First-principles data

crystal  symmetry  theory  computed bandgap [eV]
BaPt(SO4)2  No. 12  HSE06  3.8